Simulation summary

amorphous-phase Ta3N5, reaction Ta-N + HCl → Ta-Cl + H-N of one molecule with one Ta-N bond, at one 2 Å bond picked for a low transition state, with the attacked Ta bonded to 5 N, and the leaving N to 3 Ta at angles of 113° and 137° to the bond, in the product by r2SCAN+rVV10 (remark: a learned potential made the glass; other bonds change too; the molecule splits at another bond first; the attacked bond doesn't fully break) -> Bader charge of the attacked Ta 2.56 e, Bader charge of the leaving N -1.56 e, Bader charge of the molecule's Cl -0.64 e, Bader charge of the transferred H 0.46 e
amorphous-phase Ta2O5, reaction Ta-O + CH3OH → Ta-OCH3 + H-O of one molecule with one Ta-O bond, at one 1.84 Å bond picked as typical, with the attacked Ta bonded to 6 O, and the leaving O to 2 Ta at an angle of 145° to the bond, with the molecule beside it, before it reacts by r2SCAN+rVV10 (remark: a learned potential made the glass; other bonds change too) -> Bader charge of the attacked Ta 2.95 e, Bader charge of the leaving O -1.14 e, Bader charge of the molecule's O -1.22 e, Bader charge of the transferred H 0.68 e